{"formula": "CsZnBiBr6", "sg": "P-31c", "xc": "DFT-HSE06", "density [g/cm³]": 4.046, "mean distance to the nearest neighbour [Å]": 2.785, "lattice constant a [Å]": 7.173, "lattice constant c [Å]": 16.33, "mean distance from the Zn site to its 6 nearest neighbours [Å]": 2.647}
{"formula": "orthorhombic Mn₃Fe₂Ni₂", "sg": "Imm2, No. 44", "case": "5 GPa", "xc": "MACE-MPA-0 (machine-learned potential)", "volume [Å³/atom]": 10.9}